DFT results

Crystal  System  Functional  Remark  Result
p(2×2)-reconstructed Ge(100) slab (initially adsorbate-free, tilted dimers) with HF added at an areal density of 4.7 nm⁻²  recoil ejection of F from the surface, kick along the outward normal to the F atom, which has 1 F-Ge bond to the surface and is outermost, 1.28 nm² cell at 0 K  r2SCAN molecular dynamics  this method missed its lab check on differences between elements' cohesive energies; from the kinematics of one elastic head-on hit from behind, so not a sputtering threshold  minimum He ion energy needed to transfer the threshold recoil energy 9.40 eV; minimum Ne ion energy needed to transfer the threshold recoil energy 5.41 eV; minimum Ar ion energy needed to transfer the threshold recoil energy 6.19 eV; minimum Kr ion energy needed to transfer the threshold recoil energy 8.97 eV; minimum Xe ion energy needed to transfer the threshold recoil energy 12.2 eV; incident e⁻ energy at the onset of ejection by direct momentum transfer 44.8 keV
α-phase AlF3(11-20)  reaction Al* + 3 F* + 3 SiBr4(g) → Al vacancy + AlBr3(g) + 3 SiFBr3(g) at a top Al atom (originally bonded to 5 F), 1.39 nm² cell  r2SCAN+rVV10  this method missed its lab check on which materials etch  net reaction energy per atom removed 3.30 eV
palladium (100) surface, bare before adsorption, with 9.9 × 10¹⁴ Cl atoms/cm² adsorbed  reaction Cl(g) → Cl(surface), 1.21 nm² cell  r2SCAN+rVV10  this method missed its lab check; its electronic state is in doubt; r2SCAN+rVV10's magnetism here may be an artefact  average reaction energy from zero to this coverage -2.98 eV
zinc-blende SiGe  gold dopant on a silicon site, an ordered alloy, net spin 1 μB at charge 0 and 0 μB at charge -1  DD-r2SCAN  the spin is unsure; such values missed their lab check  E_em for electron capture at q = 0 (vertical, if radiative) 0.52 eV; vertical photoionization energy for electron emission from charge state -1 0.71 eV; classical (Franck-Condon) emission energy for radiative hole capture at charge -1 0.38 eV; E_abs for hole photoemission to the valence band from q = 0 (vertical) 0.58 eV